LaF₂I (space group R3̄m), neutral La vacancy (V(La)), 32-atom cell by rVV10 → total magnetization of the cell 1 Bohr magnetons, highest spin moment of any atom 0.218 Bohr magnetons
Sr₃Sc₄O₉ (space group R3), Sn at the Sc position (Sn(Sc)) (site 2 of 4), 1 in 8 by PBEsol (remark: doubtful) → ΔE_sub 6.17 eV
Ta₅W₄Al (110) (space group P4/mmm), 6.9 Å film by r2SCAN+SOC (remark: doubtful: it includes the strain energy of another functional's geometry) → E_surf 2.94 J/m²
La₃RhIn₃Si₂ (space group P31m), neutral Si vacancy (V(Si)), 27-atom cell by PBEsol → density of electronic states g(E) within roughly 0.4 eV on either side of the Fermi level 0.545 states/eV per atom
VPt₄ (space group I4/m) by MEAM (force field) (remark: without LO-TO splitting) → maximum zone-center phonon frequency (no LO-TO splitting) 248 cm^-1
Zr₂RhAu₆ (100) (space group C2/m), 12.0 Å film by WC → density of electronic states g(E) within roughly 0.2 eV on either side of the Fermi level 0.658 states/eV per atom
PdAu₂Zn₆ (001) (space group C2/m), 7.8 Å film by HISS (remark: doubtful: it includes the strain energy of another functional's geometry) → E_surf 1.19 J/m²
Ir₂RhAl₈ (001) (space group Immm), 17.1 Å film by r2SCAN+SOC (remark: doubtful: it includes the strain energy of another functional's geometry) → E_surf 1.83 J/m²
MnGa₄ (space group R3̄m), Fe at the Ga position (Fe(Ga)), 1 in 24 by r2SCAN → density of electronic states g(E) within roughly 0.4 eV on either side of the Fermi level 0.295 states/eV per atom, spin polarisation near the Fermi level -14.94 %, total magnetization of the cell 2.667 Bohr magnetons, highest spin moment of any atom 2.791 Bohr magnetons
AsSe2 (space group C2), sheet, 2 layers by r2SCAN+D3(BJ) → hole effective mass (harmonic mean over directions) 0.384 m_0
CuIn (101̄0) (space group P6/mmm), 15.3 Å film by BEEF-vdW (remark: doubtful) → density of electronic states g(E) within roughly 0.2 eV on either side of the Fermi level 0.388 states/eV per atom
LaYBi₂ (112̄0) (space group R3̄m), 6.8 Å film by r2SCAN+SOC → computed energy band gap 0.00 eV
MoSe₂ (molybdenum diselenide) (space group Pa3̄) by revTPSS → density of electronic states g(E) within roughly 0.4 eV on either side of the Fermi level 0.347 states/eV per atom, spin polarisation near the Fermi level -38.58 %, highest spin moment of any atom 1.926 Bohr magnetons
TaNb₂W₃ (space group P4/mmm) by SevenNet-l3i5 (machine-learned potential) → volume per atom 17.1 A^3/atom
Rh₂CuAl (space group Fm3̄m), Pt at the Cu position (Pt(Cu)), 1 in 8 by SevenNet-0 (machine-learned potential) → ΔE_sub 0.23 eV
SrIrBN (space group P4/nmm) by MACE-MPA-0 (machine-learned potential) → lowest Γ-point phonon frequency excluding acoustic modes (imaginary reported as negative) 50.62 cm^-1
In2Si2O7 (space group Fd-3m), Pt substituting for In, 1 in 8 by r2SCAN → total magnetization of the cell 1 Bohr magnetons, highest spin moment of any atom 0.526 Bohr magnetons
ZrNb2Al (space group P4/mmm), Sn substituting for Al, 1 in 8 by HSE06 → density of electronic states g(E) within roughly 0.4 eV on either side of the Fermi level 0.708 states/eV per atom
LaRu₂GeSi (space group I4mm) by HSE12 → computed energy band gap 0.00 eV
Ag₂SnSTe₂ (100) (space group Cmc2₁), 6.6 Å film by rev-vdW-DF2 (remark: doubtful: it includes the strain energy of another functional's geometry) → E_surf 0.22 J/m²
Ruddlesden–Popper Sr₃Ti₂O₇, Mg at the Ti position (Mg(Ti)), 1 in 8 by r2SCAN → total magnetization of the cell 2 Bohr magnetons, highest spin moment of any atom 0.363 Bohr magnetons
Ta₈Ag (space group I4/mmm) by r2SCAN → lattice parameter a 9.699 Å, unit cell dimension c 3.434 Å
Hf₅Sn₃ (space group P6₃/mcm), neutral native Sn interstitial (Snᵢ), 32-atom cell, Hf-rich by BEEF-vdW (remark: doubtful) → energy of formation 0.77 eV
ScNbSi (100) (space group P4/nmm), 9.6 Å film by r2SCAN → density of electronic states g(E) within roughly 0.2 eV on either side of the Fermi level 1.054 states/eV per atom
SiSn (space group C2), neutral Sn vacancy (site 3 of 3), 30-atom cell by r2SCAN → mean radial displacement of the defect's first coordination shell (positive outward) -0.416 Å, displacement d_max of the most displaced host atom 0.686 Å
Ta₂WO₆ (001) (space group P4₂/mnm), 12.7 Å film by PBEsol → work function φ 3.56 eV
ZrPd₂Si₂ (space group I4/mmm), Ge at the Si position (Ge(Si)), 1 in 10 by PBEsol → ΔE_sub 0.58 eV
La₂Fe₃ (101̄0) (space group P3̄m1), 10.5 Å film by HSE06 → computed energy band gap 0.00 eV
pyrite-type palladium pernitride, As at the Pd position (As(Pd)), 25% As by r2SCAN (remark: doubtful) → change in average atomic volume -9.345 %
Ti₃S₂SeTe₃ (space group R3) by r2SCAN+D3(BJ) → volume per atom 23.6 A^3/atom
CuAu-type NbIr, Y at the Nb position (Y(Nb)), 1 in 16 by HSE06 → density of electronic states g(E) within roughly 0.4 eV on either side of the Fermi level 0.653 states/eV per atom
HfAu₅ (100) (space group C2/m), 4.4 Å film by PBEsol → density of electronic states g(E) within roughly 0.2 eV on either side of the Fermi level 0.522 states/eV per atom